Calculated properties

SnGe4Pb7 in P3m1 by r²SCAN+SOC -> volume 28.9 Å³ per atom
Sc3As2Se in Immm by DFT-PBEsol -> volume 19.8 Å³ per atom
K2SnSe3 in P-1, -0.5% (001) biaxial strain by PET-OMAD-S (machine-learned potential) -> volume 32.6 Å³ per atom
SrAuO2 in P4/mmm by DFT-PBEsol -> volume 14.9 Å³ per atom